Calculations on the Cl/F-terminated Si surface made up of Cl-Si-Si-F dimers with Quantum ESPRESSO (PBE, equivalent core) yield a 2p core-level shift (CLS) of the right-hand silicon atom of 1.01 eV.